Calculated properties

We ran DFT (PBEsol) on the (111) surface plane of L12 cerium trialuminide (19.9 Å thick layer) and found that its work function is 3.45 eV.
When CdMgSi2As4 (#82) is calculated with PET-MAD-S 1.6 (machine-learned potential), the volume is 23.7 Å³ per atom.
We ran r2SCAN+D3(BJ) on a sheet of Ga2SeS (P3m1) (3 layers) and found that its hole mass (harmonic mean over directions) is 4.513 m_e.
We ran vdW-DF-C09 on W3Nb5Se8S8 (#1) (remark: doubtful: it includes the strain energy of another functional's geometry) and found that its energy of mixing from WSeS and NbSeS in the C2/m structure is 8.454 meV/atom.
When a 2D slab of Ag2ReCl6 (#148) (number of layers: 2) is calculated with r2SCAN meta-GGA, the ionization energy is 6.72 eV.
We ran MS2 on the (010) surface plane of Ga4PAs3 (#8) (10.1 Å thick layer) and found that its electron affinity is 4.21 eV.
When the (100) surface plane of NiCoGeSi (#4) (13.7 Å thick layer) is calculated with DFT (PBE), the theoretical band gap is 0.00 eV.
We ran DFT (PBEsol) on GeSi4 (#5) and found that its lattice constant a is 12.24 Å, its lattice constant b is 5.475 Å, its lattice constant c is 8.656 Å, its density is 2.994 g/cm³, its mean distance to the nearest neighbour is 2.361 Å and its β of the conventional cell is 135.0 °.
When a 2D slab of HfSeTe (#156) (number of layers: 2) is calculated with PBE+D3(BJ), the cleavage energy is 0.48 J/m².
When a 2D slab of SnZrS2Se2 (#8) (1L) is calculated with PBE+D3(BJ), the work function is 6.00 eV.
We ran r2SCAN meta-GGA on a neutral missing copper atom (v_Cu) in Al4CuIr (#97) (24-site supercell) and found that its mean outward shift of the defect site's first shell of neighbours is -0.031 Å and its largest shift of a host atom is 0.048 Å.
We ran DFT (PBEsol) on the (001) surface plane of eta-Sn4Au (#68) (13.1 Å thick layer) (remark: doubtful) and found that its density of states within about 0.2 eV of the Fermi level is 0.522 states/eV per atom.